Computed values

Compound  Symmetry  Case  measured  Functional  Remark  Result
YSc2InN4  I-4m2  +2% biaxial strain in the (001) plane, other dimensions held  -  PBE  without LO-TO splitting  ω<sub>max</sub>(Γ) 490 cm-1
SnCdHgSe<sub>3</sub>  P3m1, No. 156  -  -  LDA  -  ΔH<sub>f</sub> -0.23 eV atom⁻¹
Cd2SSe  Cm  +4.5% shear strain between [100] and [010]  -  HSE06@PBE  -  computed E<sub>g</sub> (direct) 1.533 eV
ordered Sn<sub>0.5</sub>Si<sub>0.5</sub>C  P6<sub>3</sub>mc, No. 186  -0.8% biaxial strain in the (0001) plane  -  GW (G₀W₀@PBE)  -  computed E<sub>g</sub> (direct) 2.829 eV
Pb<sub>3</sub>ZrTi<sub>2</sub>O<sub>9</sub>  Pmm2, No. 25  +3% biaxial strain in the (010) plane  -  r2SCAN  -  m<sub>h</sub>* (harmonic average over directions) 0.562 m_0; energy difference ΔE with respect to the unstrained lattice 10.97 meV/atom; average in-plane stress (tensile positive) 4.256 GPa
Ba2ZrVS6  P-3m1  on the lattice of Sr2ZrVS6  -  PBE  -  density of states within about 0.2 eV of the Fermi energy 0.380 states/eV per atom; spin polarization ratio near the Fermi energy 57.05 %; largest local spin magnetic moment μ<sub>spin</sub> 0.545 Bohr magnetons
AgCuAl<sub>3</sub>  P2/m, No. 10  -0.5% uniaxial strain along [100]  -  PET-OMat-S (machine-learned potential)  -  volume 16.5 Å3/atom
YScGaN<sub>3</sub>  Imm2, No. 44  +3% biaxial strain in the (001) plane  -  mBJ  -  computed E<sub>g</sub> (direct) 2.596 eV
Mo<sub>2</sub>Rh<sub>3</sub>  P-3m1, No. 164  at 5 GPa  -  PBEsol  -  ΔV/V<sub>0</sub> -1.726 %
InS  Pnnm, No. 58  -  band gap 2.07 eV (β, orthorhombic, indirect)  B3LYP  doubtful: the result may owe much to the strain of another method's geometry  computed bandgap energy 2.57 eV
D022 TiAl<sub>3</sub>  I4/mmm, No. 139  -  -  PBE  -  volume 15.9 Å3/atom
cubic PbMoO<sub>3</sub>  -  at 4 GPa  -  r2SCAN+rVV10  -  density of states within about 0.2 eV of the Fermi energy 0.388 states/eV per atom
L12 NbCo<sub>3</sub>  Pm-3m, No. 221  -  -  SevenNet-0 (machine-learned potential)  without LO-TO splitting  ω<sub>max</sub>(Γ) 206 cm-1
SrSe2  I4/mcm  on the lattice of SrS2  -  PBEsol  -  polycrystalline shear modulus in the Voigt-Reuss-Hill approximation 36.46 GPa; isotropic Young's modulus in the Voigt–Reuss–Hill (VRH) scheme 95.90 GPa; C<sub>11</sub> 125.7 GPa; C<sub>12</sub> 87.19 GPa; C<sub>13</sub> 61.21 GPa
KNbS<sub>3</sub>  R3m, No. 160  -  -  MACE-MPA-0 (machine-learned potential)  without LO-TO splitting  ω<sub>max</sub>(Γ) 364 cm-1
ordered ZnS<sub>0.5</sub>Te<sub>0.5</sub>  P-4m2, No. 115  -  ZnS0.5Te0.5 (alloy): band gap 2.36 eV  GW (G₀W₀@PBE)  -  computed bandgap energy 1.56 eV
GaAlS3  R-3  -  -  PBEsol  -  bulk modulus 98 GPa
ordered SnS0.25Se0.25Te0.5  Pm, monoclinic  -  -  rev-vdW-DF2  -  m<sub>e</sub>* 0.21 m_0
MnPbO<sub>4</sub>  Cmmm, No. 65  -  -  PBE  without LO-TO splitting  ω<sub>max</sub>(Γ) 638 cm-1
rhombohedral KNbO<sub>3</sub>  -  +1% uniaxial strain along [0001]  -  PBE  -  average strain perpendicular to the loading direction -0.159 %
cubic perovskite CsCaF<sub>3</sub>  Pm-3m, No. 221  -  -  GW (G₀W₀@PBE)  -  computed bandgap energy 10.40 eV
hexagonal MoP  -  -  -  PBE  -  density of states within about 0.2 eV of the Fermi energy 0.406 states/eV per atom; average electron speed at the Fermi level 6.004 10⁵ m/s
SrPbHf<sub>2</sub>O<sub>6</sub>  I-42m, No. 121  -  -  SevenNet-l3i5 (machine-learned potential)  -  ΔH<sub>f</sub> -2.98 eV atom⁻¹
Rb<sub>2</sub>AgBiCl<sub>6</sub>  P4/mmm, No. 123  -  -  PBE  -  ΔH<sub>f</sub> -1.29 eV atom⁻¹